Relaxed structures from a DFT study of W(CO)6 adsorbed on bare Al(111)

They can include metastable forms and reference structures, such as a clean host or a free molecule. Learned potentials proposed many of the starting structures, and made any amorphous part.

A slab (Al64C6O6W), relaxed in r2SCAN+rVV10 with the first 32 atoms held:
77
Lattice="11.281 0 0 -5.6405 9.7697 0 0 0 28" pbc="T T F"
Al 0 1.628 5
Al 2.82 1.628 5
Al 5.641 1.628 5
Al 8.461 1.628 5
Al -1.41 4.071 5
Al 1.41 4.071 5
Al 4.23 4.071 5
Al 7.051 4.071 5
Al -2.82 6.513 5
Al 0 6.513 5
Al 2.82 6.513 5
Al 5.641 6.513 5
Al -4.23 8.956 5
Al -1.41 8.956 5
Al 1.41 8.956 5
Al 4.23 8.956 5
Al 1.41 0.814 7.303
Al 4.23 0.814 7.303
Al 7.051 0.814 7.303
Al 9.871 0.814 7.303
Al 0 3.257 7.303
Al 2.82 3.257 7.303
Al 5.641 3.257 7.303
Al 8.461 3.257 7.303
Al -1.41 5.699 7.303
Al 1.41 5.699 7.303
Al 4.23 5.699 7.303
Al 7.051 5.699 7.303
Al -2.82 8.141 7.303
Al 0 8.141 7.303
Al 2.82 8.141 7.303
Al 5.641 8.141 7.303
Al 2.808 0.007 9.625
Al 5.627 0.009 9.624
Al 8.447 0.008 9.622
Al 11.268 0.005 9.616
Al 4.219 2.448 9.618
Al 7.038 2.45 9.625
Al 1.398 2.45 9.617
Al 9.856 2.451 9.617
Al -0.014 4.892 9.618
Al 2.807 4.893 9.619
Al 5.63 4.893 9.618
Al 8.446 4.893 9.625
Al -1.426 7.336 9.619
Al 1.398 7.336 9.617
Al 4.218 7.335 9.624
Al 7.038 7.334 9.625
Al -0.019 1.638 11.928
Al 4.215 4.081 11.931
Al -0.02 6.526 11.93
Al 2.802 1.64 11.951
Al 5.622 1.64 11.956
Al 8.443 1.639 11.952
Al -1.428 4.081 11.95
Al 1.392 4.082 11.951
Al 7.033 4.081 11.957
Al -2.838 6.524 11.956
Al 2.801 6.523 11.951
Al 5.623 6.523 11.952
Al -4.249 8.966 11.953
Al -1.429 8.967 11.956
Al 1.391 8.966 11.952
Al 4.211 8.965 11.95
O 0.111 1.734 15.299
O 4.069 4.142 15.319
O 0.008 6.378 15.304
C 0.575 2.591 15.898
C 3.09 4.121 15.909
C 0.509 5.54 15.9
W 1.385 4.083 17.044
C 2.248 2.657 18.235
C -0.288 4.045 18.226
C 2.183 5.545 18.237
O 2.729 1.865 18.902
O -1.218 4.025 18.889
O 2.627 6.357 18.906

A slab (Al64C6O6W), relaxed in r2SCAN+rVV10 with the first 32 atoms held:
77
Lattice="11.281 0 0 -5.6405 9.7697 0 0 0 28" pbc="T T F"
Al 0 1.628 5
Al 2.82 1.628 5
Al 5.641 1.628 5
Al 8.461 1.628 5
Al -1.41 4.071 5
Al 1.41 4.071 5
Al 4.23 4.071 5
Al 7.051 4.071 5
Al -2.82 6.513 5
Al 0 6.513 5
Al 2.82 6.513 5
Al 5.641 6.513 5
Al -4.23 8.956 5
Al -1.41 8.956 5
Al 1.41 8.956 5
Al 4.23 8.956 5
Al 1.41 0.814 7.303
Al 4.23 0.814 7.303
Al 7.051 0.814 7.303
Al 9.871 0.814 7.303
Al 0 3.257 7.303
Al 2.82 3.257 7.303
Al 5.641 3.257 7.303
Al 8.461 3.257 7.303
Al -1.41 5.699 7.303
Al 1.41 5.699 7.303
Al 4.23 5.699 7.303
Al 7.051 5.699 7.303
Al -2.82 8.141 7.303
Al 0 8.141 7.303
Al 2.82 8.141 7.303
Al 5.641 8.141 7.303
Al 5.633 0.003 9.597
Al 8.438 0 9.593
Al 1.417 2.45 9.591
Al 4.222 2.449 9.592
Al 7.037 2.454 9.593
Al 9.861 2.454 9.592
Al 5.63 4.89 9.613
Al 8.444 4.9 9.6
Al -1.41 7.323 9.612
Al 4.209 7.297 9.605
Al 7.044 7.325 9.611
Al -5.633 9.762 9.58
Al -2.826 9.756 9.597
Al 0.022 4.905 9.684
Al 2.797 4.905 9.679
Al 1.411 7.333 9.704
Al 4.258 8.979 11.833
Al -0.014 1.599 11.88
Al 2.836 1.59 11.907
Al 5.629 1.638 11.899
Al 8.453 1.64 11.904
Al -1.454 4.061 11.874
Al 4.251 4.079 11.916
Al 7.044 4.072 11.92
Al -2.851 6.515 11.941
Al 5.649 6.515 11.947
Al -4.234 8.943 11.92
Al -1.436 8.976 11.901
Al -0.081 6.601 12.025
Al 1.424 9.01 11.993
Al 1.416 3.94 12.051
Al 2.888 6.629 12.153
C 1.339 5.933 13.28
O 1.313 4.623 13.693
C 3.626 8.546 14.878
C 0.767 9.123 14.879
O 5.765 0.305 15.001
W 1.918 7.452 15.022
O 4.59 9.172 14.982
C 3.114 5.838 15.492
C 0.211 6.423 15.544
O 3.802 4.986 15.815
O -0.74 5.877 15.861
C 2.045 7.967 16.938
O 2.118 8.232 18.054

A slab (Al64C6O6W), relaxed in r2SCAN+rVV10 with the first 32 atoms held:
77
Lattice="11.281 0 0 -5.6405 9.7697 0 0 0 28" pbc="T T F"
Al 0 1.628 5
Al 2.82 1.628 5
Al 5.641 1.628 5
Al 8.461 1.628 5
Al -1.41 4.071 5
Al 1.41 4.071 5
Al 4.23 4.071 5
Al 7.051 4.071 5
Al -2.82 6.513 5
Al 0 6.513 5
Al 2.82 6.513 5
Al 5.641 6.513 5
Al -4.23 8.956 5
Al -1.41 8.956 5
Al 1.41 8.956 5
Al 4.23 8.956 5
Al 1.41 0.814 7.303
Al 4.23 0.814 7.303
Al 7.051 0.814 7.303
Al 9.871 0.814 7.303
Al 0 3.257 7.303
Al 2.82 3.257 7.303
Al 5.641 3.257 7.303
Al 8.461 3.257 7.303
Al -1.41 5.699 7.303
Al 1.41 5.699 7.303
Al 4.23 5.699 7.303
Al 7.051 5.699 7.303
Al -2.82 8.141 7.303
Al 0 8.141 7.303
Al 2.82 8.141 7.303
Al 5.641 8.141 7.303
Al 2.805 0.009 9.622
Al 5.628 0.005 9.616
Al 8.447 0.006 9.626
Al 11.267 0.006 9.619
Al 1.398 2.452 9.62
Al 4.214 2.453 9.618
Al 7.038 2.45 9.614
Al 9.857 2.45 9.619
Al -0.011 4.893 9.625
Al 2.806 4.894 9.627
Al 5.623 4.895 9.624
Al 8.448 4.892 9.614
Al -1.421 7.335 9.614
Al 1.398 7.335 9.627
Al 4.216 7.335 9.627
Al 7.033 7.337 9.619
Al -0.018 1.639 11.937
Al 5.62 1.639 11.927
Al 8.441 1.639 11.948
Al -1.428 4.081 11.948
Al 7.03 4.084 11.937
Al -2.84 6.526 11.927
Al -1.429 8.967 11.943
Al 2.8 1.64 11.954
Al 1.391 4.082 11.96
Al 4.211 4.082 11.957
Al -0.019 6.524 11.956
Al 2.8 6.525 11.961
Al 5.621 6.525 11.959
Al -4.25 8.967 11.954
Al 1.391 8.967 11.957
Al 4.211 8.967 11.958
O -0.535 1.81 15.344
O -2.639 5.945 15.339
O 6.116 2.054 15.35
C -1.354 2.344 15.939
C 6.986 2.5 15.944
C -2.689 4.971 15.936
W 8.503 3.275 17.082
C 8.413 1.614 18.277
C -1.289 4.029 18.269
C 7.112 4.189 18.276
O -0.462 4.447 18.937
O 6.342 4.698 18.949
O 8.362 0.692 18.95

A slab (Al64C6O6W), relaxed in r2SCAN+rVV10 with the first 32 atoms held:
77
Lattice="11.281 0 0 -5.6405 9.7697 0 0 0 28" pbc="T T F"
Al 0 1.628 5
Al 2.82 1.628 5
Al 5.641 1.628 5
Al 8.461 1.628 5
Al -1.41 4.071 5
Al 1.41 4.071 5
Al 4.23 4.071 5
Al 7.051 4.071 5
Al -2.82 6.513 5
Al 0 6.513 5
Al 2.82 6.513 5
Al 5.641 6.513 5
Al -4.23 8.956 5
Al -1.41 8.956 5
Al 1.41 8.956 5
Al 4.23 8.956 5
Al 1.41 0.814 7.303
Al 4.23 0.814 7.303
Al 7.051 0.814 7.303
Al 9.871 0.814 7.303
Al 0 3.257 7.303
Al 2.82 3.257 7.303
Al 5.641 3.257 7.303
Al 8.461 3.257 7.303
Al -1.41 5.699 7.303
Al 1.41 5.699 7.303
Al 4.23 5.699 7.303
Al 7.051 5.699 7.303
Al -2.82 8.141 7.303
Al 0 8.141 7.303
Al 2.82 8.141 7.303
Al 5.641 8.141 7.303
Al 5.665 0.019 9.579
Al 1.391 2.425 9.608
Al 4.221 2.432 9.624
Al 7.051 2.445 9.595
Al 9.845 2.459 9.599
Al -2.825 4.894 9.61
Al -0.035 4.894 9.604
Al 2.792 4.88 9.592
Al 5.626 4.873 9.587
Al -1.445 7.324 9.615
Al 1.38 7.343 9.594
Al 4.219 7.351 9.632
Al 5.604 9.748 9.629
Al -2.821 9.751 9.602
Al 2.836 9.765 9.608
Al 7.035 7.306 9.664
Al 2.724 6.516 11.839
Al -1.269 9.046 11.845
Al 2.835 1.645 11.946
Al 8.485 1.645 11.899
Al -0.028 1.686 11.897
Al 5.684 1.663 11.927
Al 4.149 3.986 11.943
Al -1.456 4.115 11.947
Al 1.355 4.083 11.902
Al 7.06 4.074 11.923
Al 5.44 6.268 11.94
Al -0.075 6.56 11.949
Al 1.481 8.981 11.901
Al -4.199 9.131 11.918
Al -2.914 6.569 12.07
Al 4.384 8.942 12.398
C 5.914 7.74 13.134
O -3.824 7.838 13.151
C 9.358 0.158 14.971
O 8.632 1.058 15.016
O 2.537 6.328 15.146
C 3.431 7.049 15.089
W 4.987 8.359 15.148
C -4.762 9.708 15.335
O 1.715 0.704 15.501
C 6.279 6.808 15.589
O 7.001 5.951 15.807
C 4.617 8.545 17.115
O 4.422 8.645 18.241

A slab (Al64C6O6W), relaxed in r2SCAN+rVV10 with the first 32 atoms held:
77
Lattice="11.281 0 0 -5.6405 9.7697 0 0 0 28" pbc="T T F"
Al 0 1.628 5
Al 2.82 1.628 5
Al 5.641 1.628 5
Al 8.461 1.628 5
Al -1.41 4.071 5
Al 1.41 4.071 5
Al 4.23 4.071 5
Al 7.051 4.071 5
Al -2.82 6.513 5
Al 0 6.513 5
Al 2.82 6.513 5
Al 5.641 6.513 5
Al -4.23 8.956 5
Al -1.41 8.956 5
Al 1.41 8.956 5
Al 4.23 8.956 5
Al 1.41 0.814 7.303
Al 4.23 0.814 7.303
Al 7.051 0.814 7.303
Al 9.871 0.814 7.303
Al 0 3.257 7.303
Al 2.82 3.257 7.303
Al 5.641 3.257 7.303
Al 8.461 3.257 7.303
Al -1.41 5.699 7.303
Al 1.41 5.699 7.303
Al 4.23 5.699 7.303
Al 7.051 5.699 7.303
Al -2.82 8.141 7.303
Al 0 8.141 7.303
Al 2.82 8.141 7.303
Al 5.641 8.141 7.303
Al 11.267 0.012 9.598
Al -1.408 2.442 9.63
Al 1.384 2.441 9.607
Al 4.214 2.437 9.592
Al 7.059 2.436 9.591
Al -2.807 4.884 9.591
Al 0.018 4.893 9.616
Al 2.809 4.871 9.57
Al 5.638 4.876 9.577
Al -4.236 7.345 9.601
Al -1.402 7.329 9.629
Al 1.416 7.313 9.63
Al 4.224 7.328 9.566
Al -0.034 9.735 9.636
Al -2.824 9.767 9.613
Al 2.8 9.75 9.623
Al 5.61 6.486 11.829
Al 2.829 1.657 11.889
Al 5.643 1.681 11.868
Al 8.482 1.654 11.935
Al 1.424 4.059 11.931
Al 4.24 4.059 11.887
Al 7.07 4.087 11.911
Al -2.84 6.503 11.932
Al 2.884 6.476 11.862
Al 4.245 8.947 11.935
Al -4.296 8.993 11.927
Al -0.017 1.648 11.951
Al -1.401 4.104 11.955
Al 0.032 6.483 12.039
Al 1.5 9.014 12.034
O -2.938 8.127 12.767
Al -1.45 9.177 12.854
C 0.15 8.112 13.069
C 3.779 0.143 15.324
C 6.601 0.594 15.268
O 7.258 1.535 15.341
W -0.235 8.707 15.302
C -1.469 7.085 15.397
O 2.854 0.82 15.488
O -2.182 6.188 15.454
C 1.424 7.492 15.514
O 2.339 6.816 15.612
C -0.342 8.879 17.293
O -0.421 8.975 18.435

A slab (Al64C6O6W), relaxed in r2SCAN+rVV10 with the first 32 atoms held:
77
Lattice="11.281 0 0 -5.6405 9.7697 0 0 0 28" pbc="T T F"
Al 0 1.628 5
Al 2.82 1.628 5
Al 5.641 1.628 5
Al 8.461 1.628 5
Al -1.41 4.071 5
Al 1.41 4.071 5
Al 4.23 4.071 5
Al 7.051 4.071 5
Al -2.82 6.513 5
Al 0 6.513 5
Al 2.82 6.513 5
Al 5.641 6.513 5
Al -4.23 8.956 5
Al -1.41 8.956 5
Al 1.41 8.956 5
Al 4.23 8.956 5
Al 1.41 0.814 7.303
Al 4.23 0.814 7.303
Al 7.051 0.814 7.303
Al 9.871 0.814 7.303
Al 0 3.257 7.303
Al 2.82 3.257 7.303
Al 5.641 3.257 7.303
Al 8.461 3.257 7.303
Al -1.41 5.699 7.303
Al 1.41 5.699 7.303
Al 4.23 5.699 7.303
Al 7.051 5.699 7.303
Al -2.82 8.141 7.303
Al 0 8.141 7.303
Al 2.82 8.141 7.303
Al 5.641 8.141 7.303
Al 2.818 0.004 9.606
Al 5.63 0.002 9.578
Al -1.411 2.45 9.559
Al 4.238 2.424 9.588
Al 7.032 2.446 9.563
Al 1.431 2.463 9.628
Al 0.016 4.907 9.62
Al 5.646 4.878 9.57
Al 8.439 4.917 9.564
Al -4.207 7.327 9.61
Al -1.427 7.311 9.63
Al 4.22 7.306 9.648
Al -5.621 9.766 9.61
Al 2.821 9.757 9.6
Al 2.84 4.901 9.682
Al 1.387 7.323 9.661
Al 8.47 1.675 11.816
Al -1.45 4.057 11.796
Al 0.018 1.625 11.932
Al 5.67 1.6 11.901
Al 4.3 3.994 11.896
Al 7.063 4.058 11.861
Al 5.676 6.482 11.889
Al -1.366 8.942 11.901
Al -4.2 8.959 11.944
Al 1.421 9.006 11.934
Al 2.867 1.585 11.953
Al 4.322 9.014 11.959
Al 1.445 3.948 12.052
Al -2.852 6.508 12.115
Al -0.04 6.469 12.121
Al 2.97 6.476 12.331
O 2.878 8.255 12.752
C 1.436 5.59 13.064
O -2.69 6.485 14.189
C -1.546 6.292 14.499
W 0.292 5.927 15.058
C -0.197 3.944 15.206
C 0.726 7.924 15.157
O 0.922 9.043 15.319
O -0.507 2.855 15.393
C 2.255 5.443 15.635
O 3.324 5.164 15.912
C -0.27 6.107 16.97
O -0.601 6.22 18.065

A slab (Al64C6O6W), relaxed in rev-vdW-DF2 with the first 32 atoms held:
77
Lattice="11.4311 0 0 -5.7155 9.8996 0 0 0 28.3724" pbc="T T F"
Al 0 1.65 5.066
Al 2.857 1.65 5.066
Al 5.716 1.65 5.066
Al 8.573 1.65 5.066
Al -1.429 4.125 5.066
Al 1.429 4.125 5.066
Al 4.286 4.125 5.066
Al 7.145 4.125 5.066
Al -2.857 6.6 5.066
Al 0 6.6 5.066
Al 2.857 6.6 5.066
Al 5.716 6.6 5.066
Al -4.286 9.075 5.066
Al -1.429 9.075 5.066
Al 1.429 9.075 5.066
Al 4.286 9.075 5.066
Al 1.429 0.825 7.4
Al 4.286 0.825 7.4
Al 7.145 0.825 7.4
Al 10.002 0.825 7.4
Al 0 3.3 7.4
Al 2.858 3.3 7.4
Al 5.716 3.3 7.4
Al 8.573 3.3 7.4
Al -1.429 5.775 7.4
Al 1.429 5.775 7.4
Al 4.286 5.775 7.4
Al 7.145 5.775 7.4
Al -2.857 8.249 7.4
Al 0 8.249 7.4
Al 2.858 8.249 7.4
Al 5.716 8.249 7.4
Al -1.424 2.47 9.747
Al 1.439 2.47 9.744
Al 4.298 2.467 9.748
Al 0.006 4.944 9.743
Al 2.867 4.946 9.745
Al 5.728 4.946 9.746
Al -1.424 7.423 9.746
Al 1.439 7.424 9.744
Al -5.707 9.891 9.746
Al 7.153 2.47 9.757
Al -2.852 4.945 9.756
Al -4.277 7.42 9.756
Al 4.296 7.422 9.753
Al -2.848 9.894 9.757
Al 0.008 9.897 9.756
Al 2.865 9.896 9.754
Al 0.018 1.639 12.093
Al 2.878 1.641 12.122
Al 5.736 1.64 12.133
Al 8.593 1.639 12.127
Al -1.409 4.114 12.118
Al 1.448 4.117 12.111
Al 4.309 4.113 12.096
Al 7.165 4.114 12.132
Al -2.839 6.589 12.128
Al 0.017 6.593 12.088
Al 2.876 6.59 12.116
Al 5.735 6.589 12.122
Al -4.267 9.065 12.127
Al -1.41 9.067 12.128
Al 1.448 9.065 12.124
Al 4.305 9.063 12.122
O 0.199 1.876 15.509
O 4.067 4.434 15.494
O -0.092 6.516 15.453
C 0.63 2.76 16.109
C 3.087 4.387 16.099
C 0.447 5.707 16.072
W 1.382 4.302 17.242
C -0.296 4.217 18.426
C 2.125 5.818 18.413
C 2.301 2.925 18.462
O 2.815 2.159 19.149
O -1.234 4.171 19.091
O 2.541 6.666 19.072

A slab (Al64C6O6W), relaxed in vdW-DF2 with the first 32 atoms held:
77
Lattice="11.5698 0 0 -5.7849 10.0198 0 0 0 28.7168" pbc="T T F"
Al 0 1.67 5.128
Al 2.892 1.67 5.128
Al 5.785 1.67 5.128
Al 8.678 1.67 5.128
Al -1.446 4.175 5.128
Al 1.446 4.175 5.128
Al 4.338 4.175 5.128
Al 7.231 4.175 5.128
Al -2.892 6.68 5.128
Al 0 6.68 5.128
Al 2.892 6.68 5.128
Al 5.785 6.68 5.128
Al -4.338 9.185 5.128
Al -1.446 9.185 5.128
Al 1.446 9.185 5.128
Al 4.338 9.185 5.128
Al 1.446 0.835 7.49
Al 4.338 0.835 7.49
Al 7.231 0.835 7.49
Al 10.124 0.835 7.49
Al 0 3.34 7.49
Al 2.892 3.34 7.49
Al 5.785 3.34 7.49
Al 8.678 3.34 7.49
Al -1.446 5.845 7.49
Al 1.446 5.845 7.49
Al 4.338 5.845 7.49
Al 7.231 5.845 7.49
Al -2.892 8.349 7.49
Al 0 8.349 7.49
Al 2.892 8.349 7.49
Al 5.785 8.349 7.49
Al -1.427 2.493 9.858
Al 1.473 2.489 9.858
Al 4.366 2.486 9.862
Al 7.256 2.492 9.876
Al -2.873 5 9.88
Al 0.019 4.997 9.856
Al 2.918 4.998 9.858
Al 5.816 4.999 9.865
Al -4.314 7.501 9.882
Al -1.431 7.506 9.87
Al 1.471 7.507 9.855
Al 4.367 7.505 9.873
Al -5.76 10 9.865
Al -2.867 10.004 9.881
Al 0.021 10.009 9.875
Al 2.915 10.007 9.869
Al 0.039 1.648 12.237
Al 4.383 4.152 12.238
Al 0.036 6.662 12.236
Al 5.827 1.648 12.292
Al 8.718 1.648 12.278
Al 2.932 1.65 12.282
Al -1.405 4.155 12.271
Al 1.488 4.157 12.252
Al 7.274 4.152 12.296
Al -2.853 6.659 12.302
Al 2.935 6.658 12.262
Al 5.825 6.658 12.291
Al -4.3 9.165 12.296
Al -1.405 9.166 12.297
Al 1.486 9.165 12.272
Al 4.378 9.163 12.282
O -0.004 2.248 15.713
O 4.331 3.997 15.717
O 0.663 6.886 15.701
C 0.591 3.016 16.335
C 3.371 4.133 16.341
C 1.02 5.986 16.328
W 1.654 4.382 17.517
C 2.278 2.796 18.741
C -0.044 4.638 18.721
C 2.709 5.728 18.731
O 2.617 1.926 19.416
O -0.976 4.783 19.383
O 3.287 6.469 19.398

A slab (Al64C6O6W), relaxed in rev-vdW-DF2 with the first 32 atoms held:
77
Lattice="11.4311 0 0 -5.7155 9.8996 0 0 0 28.3724" pbc="T T F"
Al 0 1.65 5.066
Al 2.857 1.65 5.066
Al 5.716 1.65 5.066
Al 8.573 1.65 5.066
Al -1.429 4.125 5.066
Al 1.429 4.125 5.066
Al 4.286 4.125 5.066
Al 7.145 4.125 5.066
Al -2.857 6.6 5.066
Al 0 6.6 5.066
Al 2.857 6.6 5.066
Al 5.716 6.6 5.066
Al -4.286 9.075 5.066
Al -1.429 9.075 5.066
Al 1.429 9.075 5.066
Al 4.286 9.075 5.066
Al 1.429 0.825 7.4
Al 4.286 0.825 7.4
Al 7.145 0.825 7.4
Al 10.002 0.825 7.4
Al 0 3.3 7.4
Al 2.858 3.3 7.4
Al 5.716 3.3 7.4
Al 8.573 3.3 7.4
Al -1.429 5.775 7.4
Al 1.429 5.775 7.4
Al 4.286 5.775 7.4
Al 7.145 5.775 7.4
Al -2.857 8.249 7.4
Al 0 8.249 7.4
Al 2.858 8.249 7.4
Al 5.716 8.249 7.4
Al 11.408 0.013 9.716
Al 1.399 2.468 9.733
Al 4.278 2.466 9.717
Al 7.163 2.461 9.722
Al -2.833 4.936 9.717
Al 2.854 4.926 9.692
Al 5.724 4.934 9.705
Al 0.024 4.954 9.745
Al -4.29 7.443 9.719
Al 4.287 7.416 9.686
Al -2.863 9.895 9.737
Al 10.005 2.466 9.769
Al -1.413 7.428 9.764
Al 1.443 7.399 9.754
Al -0.039 9.853 9.781
Al 2.834 9.871 9.751
Al 2.877 1.672 12.033
Al 5.741 1.703 12.026
Al 4.32 4.099 12.05
Al 2.943 6.548 12.011
Al 5.712 6.561 11.978
Al -0.02 1.668 12.122
Al 8.61 1.681 12.119
Al 1.458 4.104 12.099
Al 7.192 4.139 12.085
Al -1.403 4.163 12.144
Al -2.854 6.589 12.073
Al -4.351 9.118 12.068
Al 4.322 9.052 12.099
Al 0.046 6.57 12.187
Al 1.568 9.142 12.193
O -2.955 8.248 12.88
Al -1.449 9.306 12.941
C 0.161 8.241 13.17
C 3.912 0.205 15.431
C 6.75 0.589 15.386
W -0.2 8.852 15.413
O 7.43 1.522 15.476
C -1.474 7.255 15.545
O 3.002 0.915 15.604
O -2.209 6.368 15.638
C 1.432 7.601 15.635
O 2.338 6.899 15.751
C -0.298 9.04 17.41
O -0.369 9.144 18.56

A slab (Al64C6O6W), relaxed in vdW-DF2 with the first 32 atoms held:
77
Lattice="11.5698 0 0 -5.7849 10.0198 0 0 0 28.7168" pbc="T T F"
Al 0 1.67 5.128
Al 2.892 1.67 5.128
Al 5.785 1.67 5.128
Al 8.678 1.67 5.128
Al -1.446 4.175 5.128
Al 1.446 4.175 5.128
Al 4.338 4.175 5.128
Al 7.231 4.175 5.128
Al -2.892 6.68 5.128
Al 0 6.68 5.128
Al 2.892 6.68 5.128
Al 5.785 6.68 5.128
Al -4.338 9.185 5.128
Al -1.446 9.185 5.128
Al 1.446 9.185 5.128
Al 4.338 9.185 5.128
Al 1.446 0.835 7.49
Al 4.338 0.835 7.49
Al 7.231 0.835 7.49
Al 10.124 0.835 7.49
Al 0 3.34 7.49
Al 2.892 3.34 7.49
Al 5.785 3.34 7.49
Al 8.678 3.34 7.49
Al -1.446 5.845 7.49
Al 1.446 5.845 7.49
Al 4.338 5.845 7.49
Al 7.231 5.845 7.49
Al -2.892 8.349 7.49
Al 0 8.349 7.49
Al 2.892 8.349 7.49
Al 5.785 8.349 7.49
Al 11.525 0.007 9.832
Al 7.278 2.501 9.837
Al -2.856 4.987 9.83
Al 2.886 4.952 9.798
Al 5.798 4.987 9.825
Al -4.345 7.544 9.836
Al 4.33 7.496 9.792
Al 2.874 0.007 9.855
Al 1.424 2.474 9.861
Al 4.339 2.481 9.86
Al 10.132 2.479 9.913
Al 0.023 4.996 9.865
Al -1.424 7.522 9.861
Al 1.457 7.467 9.863
Al -0.032 9.98 9.868
Al 2.848 9.979 9.895
Al 2.979 6.582 12.12
Al 5.784 6.618 12.115
Al 5.901 1.785 12.165
Al 4.391 4.132 12.211
Al -2.855 6.662 12.212
Al -4.426 9.187 12.233
Al 0.012 1.647 12.292
Al 2.999 1.643 12.264
Al 8.775 1.748 12.348
Al 1.503 4.102 12.27
Al -1.36 4.248 12.336
Al 7.336 4.22 12.256
Al 4.35 9.128 12.264
Al 0.087 6.703 12.356
Al 1.586 9.35 12.427
O -2.993 8.325 13.039
C 0.14 8.409 13.321
Al -1.519 9.412 13.316
C 6.724 0.457 15.786
O 7.33 1.446 15.834
O -1.958 6.007 15.782
O 2.571 6.933 15.841
C -1.306 6.966 15.779
C 1.606 7.566 15.823
W -0.166 8.709 15.781
C -1.913 9.811 15.947
O 2.897 0.389 16.181
C -0.175 8.722 17.824
O -0.185 8.729 18.983
